DFT results

| compound | space group | method | lattice parameter a [Å] | cell parameter along the b axis [Å] | lattice constant c [Å] |
|---|---|---|---|---|---|
| Si7Ge4Sn3 | Cm | r²SCAN | 17.73 | 4.061 | 9.946 |